Relaxed structures from a DFT study of the reaction Si3H8* → SiH3SiH2SiH2* + H* on Si-terminated tetragonal MoSi2(112) precovered with 8.1 Cl per nm²

They can include metastable forms and reference structures, such as a clean host or a free molecule. Learned potentials proposed many of the starting structures, and made any amorphous part.

A slab (Cl10Mo24Si60), relaxed in rev-vdW-DF2 with the first 48 atoms held:
94
Lattice="12.8556 0 0 -3.222 9.6417 0 0 0 27.5" pbc="T T F"
Si 3.178 3.18 6
Si 9.606 3.18 6
Si -0.039 6.394 6
Si 6.389 6.394 6
Si 3.172 9.608 6
Si 9.6 9.608 6
Si 5.609 2.397 6.673
Si 12.036 2.397 6.673
Si 2.392 5.611 6.673
Si 8.82 5.611 6.673
Si -0.825 8.825 6.673
Si 5.603 8.825 6.673
Mo 1.581 1.583 7.321
Mo 8.009 1.583 7.321
Mo 4.793 4.797 7.321
Mo 11.22 4.797 7.321
Mo 1.576 8.011 7.321
Mo 8.004 8.011 7.321
Si 3.982 0.769 7.968
Si 10.41 0.769 7.968
Si 0.765 3.983 7.968
Si 7.193 3.983 7.968
Si 3.977 7.197 7.968
Si 10.404 7.197 7.968
Si 3.196 3.199 8.641
Si 9.624 3.199 8.641
Si -0.02 6.413 8.641
Si 6.407 6.413 8.641
Si 3.191 9.627 8.641
Si 9.619 9.627 8.641
Mo 5.597 2.385 9.289
Mo 12.024 2.385 9.289
Mo 2.38 5.599 9.289
Mo 8.808 5.599 9.289
Mo -0.836 8.813 9.289
Mo 5.591 8.813 9.289
Si 1.57 1.571 9.937
Si 7.997 1.571 9.937
Si 4.781 4.785 9.937
Si 11.209 4.785 9.937
Si 1.564 7.999 9.937
Si 7.992 7.999 9.937
Si 4 0.787 10.609
Si 10.428 0.787 10.609
Si 0.784 4.001 10.609
Si 7.212 4.001 10.609
Si 3.995 7.215 10.609
Si 10.423 7.215 10.609
Mo 9.604 3.193 11.226
Mo 3.171 9.623 11.235
Mo 3.202 3.179 11.252
Mo -0.025 6.41 11.266
Mo 6.405 6.391 11.282
Mo 9.605 9.604 11.265
Si -0.853 8.855 11.835
Si 5.604 2.377 11.887
Si 2.414 5.592 11.881
Si 8.761 5.658 11.881
Si 5.585 8.824 11.899
Si 12.004 2.364 12.035
Si 8.043 1.605 12.534
Si -1.478 4.722 12.53
Si 1.592 1.607 12.612
Si 1.666 8.053 12.636
Si 4.833 4.764 12.7
Si 8.042 8.018 12.795
Mo 3.988 7.215 13.123
Mo 4.022 0.808 13.229
Mo 10.379 0.791 13.198
Mo 7.266 3.934 13.202
Mo 0.871 4.02 13.169
Mo -2.387 7.22 13.167
Si 0.085 6.263 13.826
Si 6.286 6.692 13.829
Si -3.04 9.559 13.791
Si 3.206 3.155 13.88
Si 9.588 4.901 13.99
Si -0.387 8.485 14.23
Si 6.007 2.115 14.438
Si 2.952 9.283 14.414
Si 9.27 2.649 14.478
Si 2.757 5.492 14.519
Si 5.464 9.015 14.549
Si 11.785 1.341 15.144
Cl -0.049 3.242 15.442
Cl 6.784 5.287 15.381
Cl 2.939 1.645 15.561
Cl 9.954 6.346 15.635
Cl 2.226 8.757 16.341
Cl 5.836 2.464 16.494
Cl 9.146 2.696 16.582
Cl 2.702 5.315 16.598
Cl 5.656 8.633 16.603
Cl 11.927 0.618 17.07
